## CuTaTi<sub>2</sub> in No. 123
GGA-PBEsol results
resistivity times mean free path, ρλ (in the basal plane): 5.963 10⁻¹⁶ Ω m²
resistivity times mean free path, ρλ (along c): 10.06 10⁻¹⁶ Ω m²